We ran r2SCAN on Ni4RuPt3 [Pmm2] (remark: doubtful; without LO-TO splitting) and found that its highest Γ-point phonon frequency is 251 cm-1.
We ran r2SCAN+rVV10 on AuZnI3 [C2/m] (remark: doubtful: the cell's symmetry or starting geometry may have kept it from a lower structure) and found that its calculated band gap is 1.20 eV.
We ran r2SCAN+D3(BJ)-ATM on GaRu2Sc3 [P4/mmm] (ε_biax = +1% in the (001) plane) and found that its average DOS within approximately ±0.2 eV of the Fermi level is 0.463 states/eV per atom, its E_strain is 2.336 meV/atom and its average in-plane stress (σxx + σyy)/2 (tensile > 0) is 2.060 GPa.
We ran PBEsol on Ni5PtSi6 [Pmm2] and found that its volume per atom is 11.9 Å³/atom.
We ran PET-OMat-S (machine-learned potential) on BiLa2Te [Pmmm] and found that its volume per atom is 35.5 Å³/atom.
When ZnAsP [I2_12_12_1] is calculated with mBEEF, the volume per atom is 20.2 Å³/atom.
When Sr2RuS4 [I4/mmm] (at 1 GPa) is calculated with vdW-DF-cx, the volume per atom is 22.0 Å³/atom.
We ran MACE-MPA-0 (machine-learned potential) on Mg2TaN3 [C2/c] and found that its formation energy is -1.16 eV per atom.